First-principles data

| crystal | symmetry | system | theory | remark | result |
|---|---|---|---|---|---|
| hafnium dioxide | Pca21, No. 29 | substitutional zirconium impurity at the hafnium site, charge -1, spin 1/2, about C1 symmetry, nucleus: Hf with 7 O at 2.06 to 2.22 Å, 3.51 Å from the atom with the most spin | HSE06 | the electron may be partly the host's own | net spin on the atom (in its Voronoi cell) 0.014 electrons; net s spin on the atom (in its PAW sphere) 0.001 electrons; net d spin on the atom (in its PAW sphere) 0.013 electrons |
| alpha-quartz silicon dioxide | P3221, No. 154 | pair made of a substitutional magnesium impurity at the silicon site and a substitutional tin impurity at the silicon site, charge -1, spin 1/2, about C1 symmetry, nucleus: Si with 4 O at 1.61 to 1.62 Å, 5.42 Å from the atom with the most spin | HSE06 | HSE06, which gave the structure, may spread the hole too far | net spin on the atom (in its Voronoi cell) 0.000 electrons |